Calculated properties

Task: estimate the PBE result for VMnNaO4 (Cmcm).
Answer: formation energy from the elements -2.06 eV per atom

Task: estimate the HSE06 result for KAl2B2O6F (R32).
Answer: formation energy from the elements -2.82 eV per atom

Q: What does r2SCAN+rVV10 give for InCa3Sb3 (Pnma)?
A: The formation energy from the elements is -1.00 eV per atom.

Q: What does r2SCAN+U give for MnRbBr3 (Cmcm)?
A: The formation energy from the elements is -1.56 eV per atom.

Q: What does HSE06 give for YLu3O6 (R3)?
A: The formation energy from the elements is -3.64 eV per atom.

Task: estimate the r2SCAN result for AlZr2B3 (P-3m1).
Answer: formation energy from the elements -0.82 eV per atom

Task: estimate the r2SCAN result for BiPd6La (Fm-3m).
Answer: formation energy from the elements -0.51 eV per atom

Task: estimate the r2SCAN+U+rVV10 result for Tl2NiCoCl6 (P21/c).
Answer: formation energy from the elements -1.08 eV per atom

Q: What does r2SCAN give for Os3HgO9 (P6/mmm)?
A: The formation energy from the elements is -0.97 eV per atom.

Task: estimate the HSEsol result for TlCs3At2I2 (Fm-3m).
Answer: formation energy from the elements -1.33 eV per atom

Q: What does r2SCAN give for NbHf2N2 (I4/mmm)?
A: The formation energy from the elements is -1.47 eV per atom.

Task: estimate the HSE06+D3 result for TaOI2 (C2/m).
Answer: formation energy from the elements -1.37 eV per atom